{"compound": "the gas-phase dissociation Si(OMe)3(O2CH)⁺ → Si(OMe)2(O2CH) + OCH3⁺ (rearranged)", "method": "ωB97M-V//ωB97X-D3(BJ)", "remark": "not checked against measurements", "D(0 K) [eV]": 2.50}
{"compound": "gas-phase dissociation SiMe3(CH2Ph)⁺ → SiMe2(CH2Ph)⁺ (rearranged) + CH3", "method": "ωB97M-V//ωB97X-D3(BJ)", "remark": "not checked against measurements", "D(0 K) [eV]": 1.75}